## WZ AlAs
r²SCAN results
largest electro-optic tensor element r_ij: 0.75 pm/V
maximum electro-optic figure of merit n³r: 18.4 pm/V
largest electro-optic n³r normalised to the permittivity along the field: 1.73 pm/V